First-principles data

Ti₂FeNi₉ [P4/mmm]
functional: optB88-vdW
net magnetic moment: 0.39 μB/atom